Computed values

scandium dioxide (space group C2/m, monoclinic) by DFT-r2SCAN -> calculated smallest direct gap 4.07 eV
PdGa15Ge4Sb8Te4 (space group Cm, monoclinic) by r2SCAN+rVV10 -> G-modulus 28 GPa, elastic modulus 72 GPa
Ba2AgO3 (space group Immm, orthorhombic) by DFT-r2SCAN -> B_0 86 GPa
La6Ir3Ag (space group P21/m), neutral Ir vacancy by DFT-r2SCAN -> total magnetic moment difference (cell with one vacancy minus perfect cell) 0.00 μB
BGSe (space group Pc, monoclinic) by DFT-r2SCAN -> B_0 31 GPa
Co (space group Fm-3m), no spin by DFT-r2SCAN -> formation energy per atom 0.50 eV atom⁻¹ [observed: Co (β, fcc, Fm-3m): formation enthalpy = 0.11 kcal/mol, or 0.00477 eV/atom (298 K, relative to hexagonal α-Co)]
Ta4ZnB (space group P4/mcc) by DFT-PBEsol -> density ρ 14.96 g/cc, energy relative to competing phases 13 meV/atom, electronic DOS g(E_F) 0.54 per eV per atom
thallium(I) pyrophosphate (space group P-3m1, trigonal) by DFT-HSE06 -> calculated smallest direct gap 3.85 eV
NdGaSb2 (space group I-42d), (116) surface by the study of adsorption in HSE06 (starting from r2SCAN's structures) (remark: on one of two sides that nearly tie) -> adsorption energy E_ads of CO calculated with the HSE06 hybrid functional -0.54 eV
RhIn15Ga16Sb32 (space group C2, monoclinic) by r2SCAN+rVV10 -> formation energy per atom -0.17 eV atom⁻¹
SrMg2Cd9 (space group I41/amd, tetragonal) by DFT-HSE06 -> calculated band-gap energy 0.00 eV
ThCu3 (space group Pmmn, orthorhombic) by DFT-r2SCAN -> G-modulus 18 GPa, elastic modulus 50 GPa
Ag4CdZn7In4Te16 (space group I-4, tetragonal) by HSEsol -> mean atomic volume 30.6 Å^3/atom
Ga6Ge5 (space group R-3c) by DFT-HSE06 -> calculated band-gap energy 0.09 eV
spinel zinc gallate by r2SCAN+rVV10 -> vertical energy gap from the conduction band edge to the next band up 3.58 eV, smallest energy separation to the next band among states near the valence band maximum 0.00 eV, m_h* along the lightest direction 2.05 mₑ, hole effective mass in the heaviest direction 2.05 mₑ, splitting between the spin-up and spin-down valence band maxima 0.00 eV, VB1–VB2 splitting at the VBM 0.37 eV
Ni2PtSi4 (space group C2/m) by DFT-r2SCAN -> density ρ 7.46 g/cc, energy relative to competing phases 18 meV/atom, atomization energy per atom 5.28 eV atom⁻¹, electronic DOS g(E_F) 0.26 per eV per atom